Simulation summary

Formula & Space group & Case & Functional & Result \\
\hline
TiSn3O8 & Immm & -4.5% uniaxial deformation along [100] & HSEsol & calculated smallest direct gap 3.583 eV \\
ordered In0.375Ga0.375Al0.25N & Cm & biaxially strained by +3% in the (100) plane & PBE & mean electron mass 0.10 m_e \\